loss of one F atom from adsorbed SiF2CH3 to the Co/Si-terminated CoSi2(110) surface, leaving SiFCH3* and F* / harmonic transition-state theory on optB88-vdW//rev-vdW-DF2 (remark: the same calculation in rev-vdW-DF2 missed its lab check on barriers) / log10 of the rate constant of the forward reaction in s⁻¹ at 200 °C 8.2 / log10 of the rate constant of the forward reaction in s⁻¹ at 300 °C 9.0 / log10 of the rate constant of the forward reaction in s⁻¹ at 400 °C 9.6 / lg(k_rev/s⁻¹) at 300 °C, site-normalised, unit coverages 11.2
gas-phase electron-impact dissociative ionization e + Cr(CO)4(N2) → Cr(CO)3(N2)⁺ + CO + 2e / PBE0-D3(BJ)//ωB97X-D3(BJ) / thermodynamic threshold (T = 0 K) 8.24 eV
dissociation of hexafluoroacetylacetonate from BCl2(hfac) in the gas phase, hfac: hexafluoroacetylacetonato / PBE0-D3(BJ)//ωB97X-D3(BJ) (remark: not checked against measurements) / D_0 5.40 eV
AlN(0001) with 3/4 ML of F (1 ML = one per top-layer Al atom), surface F atom (bonded to Al; level with the adsorbate-free surface's top heavy atom; F-Al 1.65 Å; one of 2 alike) beside reacted SiMe3Cl (split into C3H9Si (on F) and Cl (on Al)), 1.00 nm⁻² coverage / HSE06 ΔSCF on r2SCAN+rVV10 geometries (remark: its lab check passed, but had no case like this; the slab has an unscreened polarization field; the slab's own field lowers the top's lines by roughly 0.55 eV against the substrate's; other products may be lower) / BE(F 1s) relative to E_vac of the surface prior to adsorption (single-line experimental calibration) 689.98 eV